First-principles data

TS of the protolysis MoO2Br2(g) + PH3(g) → MoO2(PH2)Br(g) + HBr(g), reaction path with 2S+1 = 1 by ωB97X-D3(BJ) → r(Mo–Br) for the bond being broken 2.75 angstrom, Mayer bond order of the breaking Mo–Br bond 0.51, r(H–P) for the bond being broken 1.84 angstrom, Mayer bond order of the breaking H–P bond 0.31, d(Mo–P) of the forming bond 2.53 angstrom, MBO(Mo···P) for the bond being formed 0.85
reaction of MoO2Br2 with CH3CH2OH to form MoO2(CH3CH2O)Br and HBr in the gas phase by ωB97X-D3(BJ) → R_Mo–Br (reacting bond in reactant 1) 2.38 angstrom, Mayer bond order of the first reactant's reacting molybdenum–bromine bond 1.03, q_Hirshfeld(Mo) in the first reactant 0.83 e, H–O interatomic distance for the bond undergoing reaction in the second reactant 0.96 angstrom, H–O Mayer bond order in the second reactant (reacting bond) 0.98